Simulation summary

O1 S3 Si2 [C2, #5] by HSE => calculated band gap 4.51 eV
Mo1 Si4 V2 W1 [Pmm2, #25] by HSE (remark: doubtful: it relaxed to a cell whose proportions differ from the given one's by over 8%) => density of states within about 0.2 eV of the Fermi level 0.373 states/eV per atom
Ti3 W2 [R3̄m, #166] by LAK => density of states within about 0.2 eV of the Fermi level 0.898 states/eV per atom
Cd2 Ga1 Li1 S4 [I4̄2m, #121], +3% biaxial (001) strain at constant perpendicular cell length by HSE => lowest optical phonon at the zone centre (negative if imaginary) 67.69 cm⁻¹
Hg3 S6 Se1 Zn4 [R3m, #160], at a pressure of 1 GPa by r²SCAN => lattice constant a 3.943 Å, lattice constant c 69.38 Å, density 6.051 g/cm³, mean distance to the nearest neighbour 2.383 Å, mean distance from the Zn site to its 4 nearest neighbours 2.365 Å
In1 Si1 Te3 [P3̄1m, #162] by MACE-MPA-0+D3(BJ) (machine-learned potential) (remark: without LO-TO splitting) => top optical phonon 492 cm-1
ordered V₃Mo₁.₅W₀.₅ [Amm2, #38] by HSEsol => calculated band gap 0.00 eV
Ca2AuO2Br [R-3m] by MACE-MPA-0 (machine-learned potential) => shear modulus (Hill average) 22.24 GPa, Young's modulus (Hill average) 59.09 GPa, elastic constant C11 93.54 GPa, elastic constant C12 48.19 GPa, elastic constant C13 31.60 GPa, elastic constant C33 107.1 GPa
Mg1 S1 Se5 Zn5 [Cm, #8] by HSE => energy of formation -0.83 eV/atom
N1 Si1 Zr2 [R3̄m, #166] by DFT-LDA => elastic constant C13 151.2 GPa, elastic constant C33 248.3 GPa, elastic constant C44 62.04 GPa, Poisson's ratio (Hill average) 0.360, longitudinal speed of sound in a polycrystal 6.281 km/s, transverse speed of sound in a polycrystal 2.937 km/s
Al2 Fe3 Ga1 Ni3 Ta3 [Imm2, #44] by optB86b-vdW => density of states within about 0.4 eV of the Fermi level 0.763 states/eV per atom, spin polarisation near the Fermi level 0.18 %, largest spin moment on one atom 0.956 μB
As2 Ga4 P1 Sb1 [Amm2, #38] by r²SCAN (remark: without LO-TO splitting) => top optical phonon 335 cm-1